DFT results

crystal, symmetry, system, functional, result
Cd3GeS3Te, Amm2, -, GLLB-SC, hole mass (harmonic mean over directions) 0.707 m_e
CaZn3O4, P1, -, hybrid DFT (HSE06), computed band gap 3.02 eV
Pb2CdS2Se, Imm2, +2.25% shear strain between [001] and [100], DFT (r2SCAN), computed smallest direct gap 1.432 eV
TaMoC2, P-6m2, -, DFT-LDA, computed band gap 0.00 eV